Q: What does B2GP-PLYP-D3(BJ)//ωB97X-D3(BJ) give for the gas-phase ion-pair formation e⁻ + In(NH2)3 → In(NH2)2⁺ + NH2⁻ + e⁻ (remark: not checked against measurements)?
A: The thermochemical reaction threshold ΔE(0 K) is 9.01 eV.

Q: What does B2GP-PLYP-D3(BJ)//ωB97X-D3(BJ) give for the gas-phase dissociative electron attachment e⁻ + TaCl5(PMe3) → TaCl4(PMe3) + Cl⁻ (remark: not checked against measurements)?
A: The thermochemical reaction threshold ΔE(0 K) is 0.31 eV.

Q: What does r2SCAN-D4//ωB97X-D3(BJ) give for the gas-phase ion-pair formation e⁻ + BMe2F → BMeF⁺ + CH3⁻ + e⁻ (remark: not checked against measurements)?
A: The thermochemical reaction threshold ΔE(0 K) is 11.36 eV.

Q: What does ωB97M-V//ωB97X-D3(BJ) give for the gas-phase dissociative electron attachment e⁻ + VMe → V⁻ + CH3 (remark: not checked against measurements)?
A: The thermochemical reaction threshold ΔE(0 K) is 1.77 eV.

Q: What does B2GP-PLYP-D3(BJ)//ωB97X-D3(BJ) give for the gas-phase dissociative electron attachment e⁻ + Ge(OH)(OtBu) → Ge(OtBu) + OH⁻ (remark: not checked against measurements)?
A: The thermochemical reaction threshold ΔE(0 K) is 2.77 eV.

Q: What does B2GP-PLYP-D3(BJ)//ωB97X-D3(BJ) give for the electron-induced dipolar dissociation of gaseous SiH(NH$_2$)$_3$ into H⁻ and Si(NH$_2$)$_3$⁺ (remark: not checked against measurements)?
A: The thermochemical reaction threshold ΔE(0 K) is 8.76 eV.

Q: What does CCSD(T)//ωB97X-D3(BJ) give for dissociative ionization of gaseous BCl$_2$Br into BClBr + Cl⁺ + 2 e⁻ by electron impact (remark: not checked against measurements)?
A: The thermochemical reaction threshold ΔE(0 K) is 17.91 eV.

Task: estimate the B2GP-PLYP-D3(BJ)//ωB97X-D3(BJ) result for dissociative ionization of gaseous Ru(C$_4$H$_6$)(CO) to Ru(C$_4$H$_6$)⁺ + CO + 2e⁻ by electron impact (ligand: butadiene) (remark: not checked against measurements).
Answer: thermochemical reaction threshold ΔE(0 K) 8.88 eV

Q: What does ωB97M-V//ωB97X-D3(BJ) give for the gas-phase dissociative ionization e⁻ + InMe(SMe) → In(SMe) + CH3⁺ + 2 e⁻ (remark: not checked against measurements)?
A: The thermochemical reaction threshold ΔE(0 K) is 10.64 eV.

Task: estimate the ωB97M-V//ωB97X-D3(BJ) result for the gas-phase dissociative ionization e⁻ + c-C3H6 → C3H5⁺ (SMILES [CH]1CC1) (rearranged) + H + 2 e⁻ (parent molecule: cyclopropane).
Answer: thermochemical reaction threshold ΔE(0 K) 11.40 eV

Q: What does ωB97M-V//ωB97X-D3(BJ) give for the OAc⁻ + TiCl$_3$ fragmentation channel in DEA to gaseous TiCl$_3$(OAc) (remark: not checked against measurements)?
A: The thermochemical reaction threshold ΔE(0 K) is 0.67 eV.

Q: What does r2SCAN-D4//ωB97X-D3(BJ) give for the gas-phase dissociative electron attachment e⁻ + MoO2(NEtMe) → MoO(NEtMe) + O⁻ (remark: not checked against measurements)?
A: The thermochemical reaction threshold ΔE(0 K) is 5.31 eV.

Task: estimate the CCSD(T)//ωB97X-D3(BJ) result for dissociative electron ionisation of an isolated MoO$_2$FCl molecule into MoO$_2$Cl⁺, atomic fluorine and 2 outgoing electrons (remark: not checked against measurements; some of this molecule's thresholds have a large triples correction).
Answer: thermochemical reaction threshold ΔE(0 K) 14.83 eV

Task: estimate the ωB97M-V//ωB97X-D3(BJ) result for the gas-phase ion-pair formation e⁻ + Sb(vinyl)Cl2 → Sb(vinyl)Cl⁺ + Cl⁻ + e⁻ (remark: not checked against measurements).
Answer: thermochemical reaction threshold ΔE(0 K) 7.55 eV

Q: What does r2SCAN-D4//ωB97X-D3(BJ) give for the gas-phase dissociative ionization e⁻ + GeOCl → GeO + Cl⁺ + 2 e⁻ (remark: not checked against measurements)?
A: The thermochemical reaction threshold ΔE(0 K) is 14.73 eV.

Q: What does PBE0-D3(BJ)//ωB97X-D3(BJ) give for dissociative ionization of gaseous SrCl$_2$ into SrCl + Cl⁺ + 2 e⁻ by electron impact (remark: not checked against measurements)?
A: The thermochemical reaction threshold ΔE(0 K) is 17.76 eV.

Task: estimate the B2GP-PLYP-D3(BJ)//ωB97X-D3(BJ) result for the electron-induced dipolar dissociation of gaseous WOBr$_2$ into Br⁻ and WOBr⁺ (remark: not checked against measurements; a ground state's spin is unsure).
Answer: thermochemical reaction threshold ΔE(0 K) 9.18 eV

Task: estimate the ωB97M-V//ωB97X-D3(BJ) result for the TaCl$_2$⁻ + F dissociation channel of electron attachment to an isolated TaFCl$_2$ molecule (remark: not checked against measurements; a ground state's spin is unsure; spin-contaminated).
Answer: thermochemical reaction threshold ΔE(0 K) 4.86 eV

Q: What does r2SCAN-D4//ωB97X-D3(BJ) give for the gas-phase dissociative ionization e⁻ + ZnMe(OMe) → Zn(OMe) + CH3⁺ + 2 e⁻ (remark: not checked against measurements)?
A: The thermochemical reaction threshold ΔE(0 K) is 13.15 eV.

Task: estimate the PBE0-D3(BJ)//ωB97X-D3(BJ) result for H⁻ production by DEA to gas-phase SiH(OSiH$_3$) with Si(OSiH$_3$) as the neutral fragment (remark: not checked against measurements).
Answer: thermochemical reaction threshold ΔE(0 K) 2.40 eV

Q: What does r2SCAN-D4//ωB97X-D3(BJ) give for H⁻ production by DEA to gas-phase MoHCl$_4$ with MoCl$_4$ as the neutral fragment (remark: not checked against measurements)?
A: The thermochemical reaction threshold ΔE(0 K) is 0.69 eV.

Task: estimate the ωB97M-V//ωB97X-D3(BJ) result for dissociative electron ionisation of an isolated IrO$_2$F molecule into IrO$_2$⁺, atomic fluorine and 2 outgoing electrons (remark: not checked against measurements).
Answer: thermochemical reaction threshold ΔE(0 K) 14.58 eV

Task: estimate the r2SCAN-D4//ωB97X-D3(BJ) result for the gas-phase reaction e + NBr → Br⁺ + N + 2e (remark: not checked against measurements).
Answer: thermochemical reaction threshold ΔE(0 K) 14.23 eV

Q: What does ωB97M-V//ωB97X-D3(BJ) give for the gas-phase dissociative electron attachment e⁻ + GeMe3(O2CH) → GeMe3 + O2CH⁻ (remark: not checked against measurements)?
A: The thermochemical reaction threshold ΔE(0 K) is 1.12 eV.

Task: estimate the r2SCAN-D4//ωB97X-D3(BJ) result for the gas-phase dissociative electron attachment e⁻ + CoCp(CO)(N2) → Co(CO)(N2)⁻ + Cp (remark: not checked against measurements; the double hybrid and the other functionals disagree; a ground state's spin is unsure).
Answer: thermochemical reaction threshold ΔE(0 K) 2.38 eV

Task: estimate the r2SCAN-D4//ωB97X-D3(BJ) result for the gas-phase dissociative electron attachment e⁻ + GaCl3(CO) → GaCl2(CO)⁻ (as loosely held pieces) + Cl (remark: not checked against measurements).
Answer: thermochemical reaction threshold ΔE(0 K) 1.37 eV

Task: estimate the ωB97M-V//ωB97X-D3(BJ) result for the gas-phase dissociative electron attachment e⁻ + AlHMeCl → AlMeCl⁻ + H (remark: not checked against measurements).
Answer: thermochemical reaction threshold ΔE(0 K) 2.04 eV

Task: estimate the B2GP-PLYP-D3(BJ)//ωB97X-D3(BJ) result for the gas-phase dissociative electron attachment e⁻ + MoO2(OMe) → MoO(OMe)⁻ + O (remark: not checked against measurements).
Answer: thermochemical reaction threshold ΔE(0 K) 5.61 eV

Q: What does PBE0-D3(BJ)//ωB97X-D3(BJ) give for the gas-phase dissociative ionization e⁻ + Ru(CO)4(thf) → Ru(CO)3(thf)⁺ + CO + 2 e⁻ (thf: tetrahydrofuran) (remark: not checked against measurements)?
A: The thermochemical reaction threshold ΔE(0 K) is 7.78 eV.

Q: What does B2GP-PLYP-D3(BJ)//ωB97X-D3(BJ) give for F⁻ production by DEA to gas-phase TiF(NH$_2$) with Ti(NH$_2$) as the neutral fragment (remark: not checked against measurements)?
A: The thermochemical reaction threshold ΔE(0 K) is 3.16 eV.

Q: What does PBE0-D3(BJ)//ωB97X-D3(BJ) give for the gas-phase dissociative electron attachment e⁻ + Si(OMe)3(OEt) → Si(OMe)2(OEt) + OCH3⁻ (remark: not checked against measurements)?
A: The thermochemical reaction threshold ΔE(0 K) is 3.65 eV.

Task: estimate the CCSD(T)//ωB97X-D3(BJ) result for the gas-phase dissociative electron attachment e⁻ + RuMe2 → RuMe⁻ + CH3 (remark: not checked against measurements).
Answer: thermochemical reaction threshold ΔE(0 K) 1.49 eV